First-principles data

HISS predicts that an As dangling bond (backed by two Ga) near the interface of Al2O3 on As-terminated GaAs(001) (0.7 Å into the GaAs from interface 1, the upper As-terminated (001) face of GaAs against Al2O3, total charge +1, reaction: As-H → bare As + H in a nearby bond) (remark: one path at one site in one model; a route with other bond changes is lower; the bonds that change differ from those named; not checked against measurements) has an E_TS − E_FS of 0.84 eV.
hybrid DFT (HSE06) gives oxygen vacancy near the a-HfO2/a-InGaZn4O7 interface (0.6 Å into the amorphous InGaZn4O7 from interface 1, total charge +1, reaction: H in the O vacancy → the vacancy + H on a nearby anion) (remark: one path at one site in one model; the vacancy has moved by the end; not checked against measurements) an E_TS − E_FS of 0.13 eV and an energy of reaction (final minus initial state) of 0.83 eV.
HSE06-D3(BJ)//r2SCAN+rVV10 with a ωB97M-V cluster correction predicts that the etch step (*Si)SiH3 + *Si-H → *Si-*Si + SiH4(g) (SiH4 leaving, with a neighbour's H; once the site has reacted with 2 H2) on H-covered Si(110) with one adatom bound to each topmost Si (1.25 nm² surface cell) (remark: r2SCAN+rVV10 missed its lab check on barriers; a higher saddle may lie on the way; may include the relief of strain in an etched pit; the saddle covers only part of the step) has a ΔE‡_rev (adsorbed products → TS) of 1.65 eV.
ωB97M-V//r2SCAN+rVV10 with a CCSD(T) cluster correction predicts that the etch step (*N)2(*NH)SiF + HF(g) + H2O(g) → (*N)(*NH)SiF2 + *NH + H2O(g) (HF breaking the Si-N back bond (to *N), with H2O as the proton's relay) on β-Si3N4(0001) terminated with 6.0 NH2/nm² and 6.0 NH/nm² (1.50 nm² surface cell) (remark: r2SCAN+rVV10 missed its lab check on barriers; a barrierless path may exist; a higher saddle may lie on the way; the saddle covers only a later part of the step; the saddle covers only part of the step) has a barrier for the reverse step, starting from the adsorbed products of 0.43 eV.